## Mg5Cd3S8 (space group P-4), +1% uniaxial strain along [100]
WC results
calculated smallest direct gap: 2.389 eV

## rhombohedral Sc2YInO6 (space group R3, #146), +1.5% biaxial strain in the (0001) plane
GW (G₀W₀@PBE) results
calculated smallest direct gap: 4.832 eV